Computed values

At the ωB97M-V//r²SCAN+rVV10 level, HfCl4 adsorbed on aminated monoclinic HfO2(001), with 3.8 bridging NH2 and 3.8 bridging OH per nm² (1.06 nm² cell) (remark: not checked against measurements; the slab has a lower form) shows a molecular adsorption energy (negative if bound) of -2.60 eV.